Calculated properties

According to r2SCAN+rVV10, the reaction H2(g) + Cl* → H* + HCl(g) (exchange with a surface group; the two bonds swap partners) at a surface Ge atom on Cl-covered Ge(110) (1.36 nm² cell) (remark: includes the strain of a crowded layer) has a H-Ge distance at the transition state (a bond that the reaction forms) of 1.78 Å, a H-Cl distance at the transition state (a bond that the reaction forms) of 1.75 Å, a H-H distance at the transition state (a bond that the reaction breaks) of 0.89 Å, a Ge-Cl distance at the transition state (a bond that the reaction breaks) of 2.50 Å and a lower bound on the transition state's imaginary frequency of 761 cm-1.